Computed values

We ran r2SCAN on a Zn atom (bonded to 4 O; 3.60 Å from the defect) at an O vacancy holding one H (charge -1; as H on metal; the missing O was bonded to 1 Ga and 3 Zn; nearest metals Zn at 1.5 Å, Zn at 1.6 Å, Zn at 1.8 Å, Zn at 2.0 Å and Zn at 3.3 Å) in amorphous gallium zinc oxide with an atomic Ga:Zn ratio of 1:2 (remark: not checked against measurements; a learned potential made the glass; metals trap two of the electrons, and in HSE06 such forms are almost never as stable as charge +1; without the cell's charged background, about 0.2 eV higher per unit of positive charge; with the core hole its sign may differ) and found that its initial-state ΔBE(Zn 1s) vs. the Zn mean in the defect-free film is 0.24 eV and its initial-state Zn 1s core-level binding energy shift relative to the same atom in the defect-free structure is 0.10 eV.